lanthanum aluminate (Imma, no. 74), (001) plane strained biaxially by +2.4% | r²SCAN+D4 | average electron effective mass 0.64 m_e
orthorhombic zinc germanium nitride (Pna2_1, no. 33), (010) plane strained biaxially by +1.2% | DFT-PBE | average electron effective mass 0.16 m_e
ordered BaSn0.5Ge0.5Se2, isolated sheet | vdW-DF-cx | average electron effective mass 0.27 m_e
TiSi3O8 (Cmmm, no. 65), (100) plane strained biaxially by -2.4% | DFT-PBEsol | average electron effective mass 1.64 m_e
ordered W0.75Mo0.25SSe (P3m1, no. 156), (0001) plane strained biaxially by -2% | DFT-PBEsol | average electron effective mass 0.45 m_e
21R-silicon carbide (R3m, no. 160), (0001) plane strained biaxially by +0.8% | DFT-PBEsol | average electron effective mass 0.44 m_e; vs experiment: unstrained SiC (alpha, wurtzite, P63mc): electron mass 0.6 m_e (300 K)
TaZrLaO6 (P312, no. 149) | DFT-PBE (remark: doubtful) | average electron effective mass 2.03 m_e
ordered AlSe0.75S0.25 (P3m1, no. 156) | PBE+D3(BJ) | average electron effective mass 0.48 m_e
Sb4Se3Te3 (Pm), -2% uniaxial strain along [100] | GLLB-SC | average electron effective mass 0.33 m_e
SrBaOTe (P4/mmm, no. 123) | DFT (LDA) | average electron effective mass 0.28 m_e
SnSSe (Cm, no. 8), (001) plane strained biaxially by +1.6%, remaining dimensions unchanged | PBE+D3(BJ) | average electron effective mass 0.42 m_e
LaYGa2O6 (P-3m1) | DFT-PBE | average electron effective mass 0.37 m_e